First-principles data

ordered Zr0.25Ti0.75O2 in C222 ([001] axis strained uniaxially by +1.5%) was studied in LDA, where its electron band mass equals 0.60 m0.
Within PBE, CuZnS2 in P3m1 (+1% biaxial strain in the (0001) plane) is found to have a calculated energy band gap of 0.00 eV.
Sn3GeO8 in C2/m was studied in PBEsol, where its minimum distance from Sn to its nearest neighbors equals 2.027 Å and its longest Sn–neighbour distance in the first coordination sphere equals 2.089 Å.
Within r2SCAN, Nb2TiVSe8 in C2/m ((001) in-plane biaxial strain of -0.75%) is found to have a near-Fermi-level density of states (DOS, window half-width ≈ 0.4 eV) of 0.439 states/eV per atom, a spin polarisation in the vicinity of the Fermi level of 50.76 % and a highest spin moment of any atom of 1.809 μB.
PtNi2CoAl2 in P4mm was studied in PET-OMat-S (machine-learned potential), where its enthalpy of formation equals -0.44 eV per atom.
Within PBEsol, MgHgSeTe in R3m ([1-100] axis strained uniaxially by -3%) is found to have an E_strained − E_unstrained of 3.463 meV/atom and a σ (uniaxial, tension positive) of -1.154 GPa.
ZrTiMoN3 in P3m1 was studied in PBEsol, where its enthalpy of formation equals -1.36 eV per atom.
RuVO4 in Cmmm ((001) in-plane biaxial strain of +0.5%) was studied in SevenNet-0 (machine-learned potential) (remark: doubtful: it relaxed to a cell whose proportions differ from the given one's by over 8%), where its E_strained − E_unstrained equals 0.322 meV/atom and its average in-plane normal stress (+ tensile, − compressive) equals 0.996 GPa.